DFT results

Within r2SCAN+rVV10, non-crystalline Sb32Ag5Se63 (remark: a learned potential made the glass; this method failed its lab check; its conductivities tend to be low) is found to have a thermal conductivity at 300 K from Allen-Feldman theory of 0.174 W m⁻¹ K⁻¹ and a thermal diffusivity at 300 K of 0.128 mm²/s.
non-crystalline 43.9Al2O3–34.5TiO2–21.6HfO2 (mol%) was studied in r2SCAN (remark: a learned potential made the glass), where its DC dielectric constant equals 16.875.
Within r2SCAN+rVV10, amorphous Sn65Al26Mg9 oxide (remark: a learned potential made the glass; this method failed its lab check; its conductivities tend to be low) is found to have a harmonic (Allen-Feldman) thermal conductivity at 100 K of 0.427 W m⁻¹ K⁻¹, a harmonic (Allen-Feldman) thermal conductivity at 150 K of 0.598 W m⁻¹ K⁻¹, a harmonic (Allen-Feldman) thermal conductivity at 200 K of 0.723 W m⁻¹ K⁻¹, a harmonic (Allen-Feldman) thermal conductivity at 250 K of 0.813 W m⁻¹ K⁻¹, a harmonic (Allen-Feldman) thermal conductivity at 400 K of 0.958 W m⁻¹ K⁻¹ and a harmonic (Allen-Feldman) thermal conductivity at 500 K of 1.00 W m⁻¹ K⁻¹.
Within r2SCAN+rVV10, non-crystalline 89SiO2–11CaO (mol%) (remark: a learned potential made the glass) is found to have a harmonic vibrational heat capacity per unit mass at 500 K of 0.955 J/g·K and a harmonic vibrational heat capacity per unit mass at 600 K of 1.02 J/g·K.